monoclinic Li₃Hg₂SbO₆ (space group C2/m, no. 12) by r2SCAN → E(VB) − E(VB−1) 0.28 eV
orthorhombic Sr₂Pt (space group Pnnm, no. 58) by r2SCAN → imaginary part of the interband dielectric function at 3 eV 4.5, imaginary part of the interband dielectric function at 5 eV 2.6
triclinic Tl₂GeS₃ (space group P-1, no. 2) by r2SCAN+rVV10 → B/G ratio 2.51, speed of longitudinal sound waves 2.38 km/s, transverse sound velocity 1.21 km/s, average elastic wave velocity vm 1.36 km/s, Debye temperature 136 K, κph,min 0.30 W/m·K
tetragonal SrZrRh (space group P4/nmm, no. 129) by r2SCAN → absorption cross section per particle volume (C_abs/V) for a small sphere immersed in water, 400 to 700 nm 17 μm²/μm³, absorption cross section per particle volume (C_abs/V) for a small sphere immersed in water, 700 to 1350 nm 6.5 μm²/μm³
rhombohedral SrAl₂Sb₂O₇ (space group R32, no. 155) by GW (G₀W₀@r2SCAN) → calculated smallest direct band-gap energy Eg,dir 5.88 eV, quasiparticle weight at the valence band maximum 0.80, quasiparticle renormalization factor Z at the CBM 0.83, calculated energy gap including spin-orbit interaction 5.63 eV, calculated direct gap Eg,dir with spin-orbit coupling included 5.86 eV
YbNi2Ge (space group P63/mmc) by r2SCAN → absorption cross section per particle volume (C_abs/V) for a small sphere immersed in water, 400 to 700 nm 28 μm²/μm³, absorption cross section per particle volume (C_abs/V) for a small sphere immersed in water, 700 to 1350 nm 6.1 μm²/μm³
triclinic C₂₀H₁₂Cl₄N₂O₂ (space group P-1, no. 2) by r2SCAN+rVV10 → electron density-of-states effective mass 3.0 m_0, Nc at 300 K 1.3e+20 cm⁻³, energy offset of the second conduction band from the first 0.25 eV, effective mass of holes 5.8 m_0, valence-band density-of-states effective mass 9.3 m_0, valence band effective density of states Nv at 300 K 7.1e+20 cm⁻³
tetragonal Mg₃Pd₁₂Pt (space group P4/mmm, no. 123) by r2SCAN → mean atoms-in-molecules (AIM) charge on Mg 1.62 e, mean atoms-in-molecules (AIM) charge on Pd -0.39 e, mean atoms-in-molecules (AIM) charge on Pt -0.23 e